Calculated properties

compound	system	theory	closest bonding distance of adsorbate H to surface Cu [Å]	largest Al-C bond length change upon adsorption [Å]	largest C-H bond length change upon adsorption [Å]	largest C-O bond length change upon adsorption [Å]
[AlMe2(OiPr)]2 adsorbed on bare Cu(111)	coverage 0.67 per nm², intact	r2SCAN+rVV10	2.05	0.016	0.016	0.012